First-principles data

We ran harmonic transition-state theory on rev-vdW-DF2 on HCOOH* → CHOH* + O* on Ru(0001) with 1.3 nm⁻² of preadsorbed 1,3-cyclohexadiene (1.59 nm² cell, chd: 1,3-cyclohexadiene) (remark: this method missed its lab check on clean surfaces' barriers; the search may have missed a lower arrangement of the layer; any barrier to entering the layer is left out) and found that its log10(reaction probability per collision from the gas) at 300 °C, site blocking by the layer ignored is -3.4.
We ran harmonic transition-state theory on rev-vdW-DF2 on the elementary step *CH3CH(CH3)OH → *CH3CH(CH3)O + *H on Rh(111) in the presence of 1.9 adsorbed MeCp per nm² (1.57 nm² cell) (remark: this method missed its lab check on clean surfaces' barriers; any barrier to entering the layer is left out; may be too fast, as any rise to the separated fragments isn't counted) and found that its log10(reaction probability per collision from the gas) at 300 °C, site blocking by the layer ignored is -1.8.
When the elementary step Al(CH3)2Cl* → Al(CH3)Cl* + CH3* on RhAl(110) (Al/Rh termination) precovered with 7.9 CH3 per nm² (1.01 nm² cell) is calculated with harmonic transition-state theory on RPBE//rev-vdW-DF2 (remark: may be too fast, as any rise to the separated fragments isn't counted), the log10(reaction probability per collision from the gas) at 300 °C, site blocking by the layer ignored is -42.8.
When the reaction MoH2Cp2* → MoH2(Cp)* + (Cp)* on Mo(321) precovered with 6.6 CO per nm² (1.67 nm² cell) is calculated with harmonic transition-state theory on rev-vdW-DF2 (remark: this method missed its lab check on clean surfaces' barriers; the barrier may be too high, as the path starts above the reactants' lowest state; may be too fast, as any rise to the separated fragments isn't counted), the log10(reaction probability per collision from the gas) at 300 °C, site blocking by the layer ignored is 0.0.
We ran harmonic transition-state theory on optB88-vdW//rev-vdW-DF2 on the reaction SiH2Cl2* → SiHCl2* + H* on Si-terminated IrSi(011) (axes b < a < c) precovered with 10.2 F per nm² (1.57 nm² cell) (remark: the same calculation in rev-vdW-DF2 missed its lab check on clean surfaces' barriers; the layer has a lower arrangement that the search missed; the surface itself rearranges; counts from the reactant's rearranged layer; the search may have missed a lower arrangement of the layer; may include a further rebuilding of the surface) and found that its log10(reaction probability per collision from the gas) at 300 °C, site blocking by the layer ignored is -7.6.
When Ir(acac)3* -> Ir(CH3C(O)CC(CH3)O)(acac)2* + H* on Ir(111), CO precoverage 3.7 per nm² (1.61 nm² cell, acac: acetylacetonate) is calculated with harmonic transition-state theory on optB88-vdW//rev-vdW-DF2 (remark: the same calculation in rev-vdW-DF2 missed its lab check on clean surfaces' barriers; any barrier to entering the layer is left out; may be too fast, as any rise to the separated fragments isn't counted), the log10(reaction probability per collision from the gas) at 300 °C, site blocking by the layer ignored is -0.1.
When the surface reaction Si3H8* → SiH3SiH2SiH2* + H* on silicon-terminated NiSi2(111) precovered with 7.8 CO/nm² (1.15 nm² cell) is calculated with harmonic transition-state theory on RPBE//rev-vdW-DF2 (remark: the layer has a lower arrangement that the search missed; the surface itself rearranges; counts from the reactant's rearranged layer; the top may be too high, as its layer is in a higher form than the reactant's; the layer is metastable; any barrier to entering the layer is left out), the log10(reaction probability per collision from the gas) at 300 °C, site blocking by the layer ignored is -19.9.
We ran harmonic transition-state theory on r2SCAN+rVV10//rev-vdW-DF2 on Ta(CH3)3Cl2* → Ta(CH3)3Cl* + Cl* on I-precovered, Si-terminated TaSi2(10-12) (6.5 I/nm²) (1.53 nm² cell) (remark: the same calculation in rev-vdW-DF2 missed its lab check on clean surfaces' barriers; the saddle has no imaginary mode on a rigid slab; the surface itself rearranges; the layer rearranges into a higher form than its reference, and a lower one may exist; the search may have missed a lower arrangement of the layer; the saddle is mainly another motion than the bond's breaking; may be too fast, as any rise to the separated fragments isn't counted) and found that its log10(reaction probability per collision from the gas) at 300 °C, site blocking by the layer ignored is -17.7.